Simulation summary

| crystal | symmetry | method | remark | highest zone-center phonon [cm⁻¹] |
|---|---|---|---|---|
| BaHfO2S | P4/mmm | SevenNet-0 (machine-learned potential) | without LO-TO splitting | 371 |